When the TiSi(001)/cubic C(111) interface, lattice match 4 is calculated with r2SCAN+rVV10, the shortest nearest-neighbour distance across the interface is 1.98 Å. We ran r2SCAN+rVV10 on the MoP(10-11)/MgO(100) interface and found that its shortest nearest-neighbour distance across the interface is 2.34 Å and its interface dipole Δ is 1.25 eV. We ran r2SCAN+rVV10 on the Zr$_2$InN(0001)/SrSnO$_3$(010) interface, lattice match 2 and found that its shortest nearest-neighbour distance across the interface is 2.08 Å and its interface dipole Δ is 1.23 eV. We ran r2SCAN+rVV10 on the YP(100)/MgO(100) interface and found that its shortest nearest-neighbour distance across the interface is 2.43 Å and its interface dipole Δ is 0.699 eV. We ran r2SCAN+rVV10 on Pm-3n V3Sn(111) on P63mc BeO(10-10) and found that its shortest nearest-neighbour distance across the interface is 2.00 Å and its interface dipole Δ is 0.726 eV. When the SrRuO$_3$(010)/orthorhombic SrZrO$_3$(010) interface is calculated with r2SCAN+rVV10, the shortest nearest-neighbour distance across the interface is 1.94 Å and the interface dipole Δ is 2.59 eV. We ran r2SCAN+rVV10 on the MoP(10-10)/CaS(100) interface and found that its shortest nearest-neighbour distance across the interface is 2.15 Å and its interface dipole Δ is 1.47 eV. We ran r2SCAN+rVV10 on the Ti(10-10)/BaSnO$_3$(100) interface and found that its shortest nearest-neighbour distance across the interface is 1.87 Å.